Simulation summary

At the PET-OMAD-S+D3(BJ) (machine-learned potential) level, C4H6O2Se2 in P-1, #2 (on the lattice of C4H6O2S2) shows a frequency of the lowest Γ-point optical mode (negative values denote imaginary frequencies) of 43.37 1/cm.
According to TM, IrBO3 in R-3c, #167 (remark: doubtful) has a harmonic average of the effective mass of holes over crystal directions of 2.006 m₀.
According to vdW-DF2, MoHfSe3Te in P3m1, #156 has a V/N of 27 Å³ per atom.
Measurements on Ga2S3 (Cc) at ambient pressure find a band gap of 2.8 eV. According to M08-SO, Ga2S3 in R-3m, #166 (at 6 GPa) has a theoretical Eg of 2.7 eV.